First-principles data

r2SCAN+rVV10 run on zinc blende AlSb finished: formation energy = -0.24 eV per atom [experiment: formation enthalpy -50.2 kJ/mol (cubic, 298 K)]
HSE run on Ag4Ti3S8 in P3m1 finished: calculated least direct gap = 0.40 eV
r2SCAN+U run on Ni(HCO2)2·2H2O in P21/c finished: calculated band gap = 4.70 eV
r2SCAN+rVV10 run on Rb16K16NaO8Cl15 in P2 finished: bulk modulus = 18 GPa
r2SCAN+rVV10 run on LiZn₃InS₅ in #82, (130)-oriented surface finished: surface energy = 0.71 J/m²
r2SCAN0 run on Sr₃Y₈CuF₃₂ in #1 finished: calculated band gap = 6.62 eV
r2SCAN+rVV10 run on TlInW₂O₈ in #164 finished: volume = 18.1 Å³ per atom
r2SCAN+rVV10 run on NiPtTe₄ in #10 finished: volume = 23.8 Å³ per atom
r2SCAN+U run on perovskite TbCrO₃ finished: formation energy = -3.25 eV per atom
HSEsol run on NaIn26As26I in R3m finished: density = 5.58 g/cm³
r²SCAN run on HfZr₂Ni₂ in #12 finished: density = 8.89 g/cm³, energy above competing phases = 32 meV/atom, states at Fermi level = 0.80 per eV per atom
HSE run on LiAuF₆ in #148 finished: calculated band gap = 4.27 eV
r²SCAN run on BiMo₂O₇ in #13 finished: formation energy = -1.91 eV per atom
r2SCAN+rVV10 run on GeAs₂O₇ in #1 finished: density-of-states mass of the electrons = 0.47 mₑ, density-of-states mass of the holes = 7.18 mₑ, electrons' least distance to the next band, among the states near their edge = 2.23 eV, electron mass in the lightest direction = 0.44 mₑ, electron mass in the heaviest direction = 0.53 mₑ, distance from the electrons' edge to the other spin's = 0.00 eV
HSE run on K₇BaSbTe₃ in #71 finished: calculated least direct gap = 1.61 eV, calculated band gap with spin-orbit coupling = 1.52 eV
r²SCAN run on TlBa₂F₇ in #148 finished: net magnetic moment = 0.00 μB per atom
r2SCAN+rVV10 run on KSrMnTaO₆ in #216 finished: volume = 11.6 Å³ per atom
r2SCAN+U run on YPa₃V₄WSi₃O₂₈ in #1 finished: volume = 18.6 Å³ per atom
an optimally tuned hybrid (PBE-based) run on NaCdAlP₂ in #10 finished: tuned share of exact exchange at short range = 22.1 %, spread of the Wannier function that it's tuned on = 3.68 Å²
r²SCAN run on Ho₄Ag₂O₇ in #12 finished: formation energy = -2.99 eV per atom
r2SCAN+rVV10 run on BaGe₃ in #194, (10-12)-oriented surface finished: surface energy = 0.54 J/m²
r2SCAN+rVV10 run on Cs2Ni9In7Sb4 in R-3m finished: mean surface energy of the equilibrium shape = 0.28 J/m², share of the equilibrium shape on its main form of face = 79 %, flatness of the equilibrium shape = 7.21, elongation of the equilibrium shape = 1, sphericity of the equilibrium shape = 0.52, formation energy of a 5 nm particle = -0.186 eV per atom
r²SCAN run on Dy₅Mo(BO₃)₆ in #2 (remark: 4f moments left out; the magnetic order is undecided) finished: lead of parallel spins over the best other order = 0.0 meV per magnetic atom
r2SCAN+rVV10 run on Hg₃TeSe₂ in #9 finished: volume = 30.8 Å³ per atom
HSE run on Ac₆WO₁₂ in #148 finished: calculated band gap = 4.43 eV
r2SCAN+rVV10 run on CsSm₂CuSe₄ in #63, (001)-oriented surface finished: surface energy = 0.53 J/m²
r2SCAN+D4 run on As₂Se₃ in #12 finished: formation energy = -0.12 eV per atom [experiment: As2Se3 (rhomb): formation enthalpy -102.5 kJ/mol (298 K)]
HSE run on KGd3O2NBr3 in Fmmm finished: calculated band gap = 2.79 eV
r²SCAN run on Tb5NiBi2 in Pnma (remark: 4f moments left out) finished: largest atomic moment = 0.15 μB, magnetisation = 0.05 T, size of the spin polarisation at Fermi level = 39 %
r2SCAN+rVV10 run on InTe in R3m, elements: metals finished: energy of the cheapest swap of two unlike atoms = 2.99 eV
r²SCAN run on MgGa₂SnN₄ in #121, (110)-oriented surface finished: surface energy = 1.87 J/m²
r²SCAN run on YPu₂ in #191 finished: lead of parallel spins over the best other order = -96 meV per magnetic atom